Computed values

- HfCoSi (F$\bar{4}$3m): PET-OMat-S (machine-learned potential) formation enthalpy -0.58 eV per atom
- ordered YSc$_{0.5}$In$_{0.5}$N$_2$ (I4/mmm), v$_\text{Y}$ (q = 0), 32-atom cell: HSE03 (remark: doubtful) calculated widest DOS gap near the Fermi level E$_F$ 0.214 eV, net μ$_{spin}$ per cell 3 Bohr magnetons
- MoN (I4/mmm), (110) face, 4.0 Å film: DFT (PBE) density of states within about 0.2 eV of the Fermi energy 0.435 states/eV per atom
- ScSbSeTe$_2$ (R3m): rVV10 (remark: doubtful) conduction-band effective mass 0.71 m_e
- TaSSe (P6$_3$mc), sheet, 2 layers: PBE+D3(BJ) cleavage energy 0.56 J m-2
- TiSnSe4 (P2/m), sheet, 2 layers: DFT (LDA) work function Φ 5.77 eV
- ordered Ge$_{0.25}$Si$_{0.75}$ (C2): DFT (r2SCAN) (remark: doubtful) density of states within about 0.2 eV of the Fermi energy 0.055 states/eV per atom
- B20 CrSi, (001) face, 4.5 Å film: DFT (PBEsol) (remark: doubtful) density of states within about 0.2 eV of the Fermi energy 0.605 states/eV per atom
- TaMnIrAl (F$\bar{4}$3m): DFT (LDA) (remark: without LO-TO splitting) highest Γ-point phonon frequency 319 cm-1
- HfZrC2 (P4/mmm), (110) surface, 9.3 Å film: revPBE work function Φ 3.80 eV
- Li2TiF6 (P42/mnm), (001) surface, 18.1 Å film: DFT (PBE) E$_{surf}$ 0.21 J m-2
- PtCu5 (C2/m), (100) surface, 20.9 Å film: AM05 work function Φ 4.38 eV
- ZnAg$_3$ (P6$_3$/mmc): DFT (r2SCAN) lattice parameter a 5.709 Å, c 4.668 Å, volumetric mass density 9.802 g/cm^3, average nearest-neighbour interatomic distance 2.828 Å, shortest nearest-neighbor distance 2.822 Å
- O1-CoO$_2$ (P$\bar{3}$m1): DFT (LDA) density of states within about 0.2 eV of the Fermi energy 0.912 states/eV per atom, average v$_F$ 1.553 10⁵ m/s, spin polarization near the Fermi level -44.55 %, largest atomic spin magnetic moment 0.559 Bohr magnetons
- α-AgF$_2$, sheet, 1 layer: r²SCAN+D3(BJ) density of states within about 0.2 eV of the Fermi energy 0.774 states/eV per atom
- BiSbTe$_3$ (R3m), sheet, 3 layers: r²SCAN+rVV10 calculated minimum direct band gap 0.447 eV